At the PBEsol level, Mg2Zn2Se3Te (space group Pm) shows an electron effective mass of 0.13 m0.